Computed values

[ωB97M-V/SMD//B3LYP-D4 with no outer waters] aqueous species Mn(HO₂)₃(H₂O)₃⁻, distorted octahedral, sextet, ligand bound by 2 O and 1 OH, protonated at O ×2 and coordinated O; ligand, in any protonation state: peroxide: lowest Wiberg bond order from Mn to the ligand's O = 0.26, highest Wiberg bond order from Mn to the ligand's O = 0.27, Wiberg bond order from Mn to the ligand's OH = 0.10, smallest Wiberg bond order among the Mn–OH2 bonds = 0.12, greatest Mn–Ow Wiberg index among the water ligands = 0.14